crystal; space group; case; functional; result
SnGeSTe; No. 6; +3% axial strain along [010] at fixed cross-section; PBEsol; calculated smallest direct gap 0.646 eV
AgLi2AsI6; No. 148; -; PBEsol; atomic volume 30 Å³/atom